Computed values

compound; symmetry; case; functional; remark; highest zone-center phonon [cm⁻¹]
nickel germanide; No. 59; -; PBEsol; without LO-TO splitting; 249
MgHfZnGa; No. 47; +2.25% biaxial strain parallel to (010); MACE-MPA-0 (machine-learned potential); without LO-TO splitting; 244
EuScZn4; Pmmm; -; r2SCAN; without LO-TO splitting; 217
rock-salt TaC; Fm-3m; +3% uniaxial strain along [111]; r2SCAN; without LO-TO splitting; 530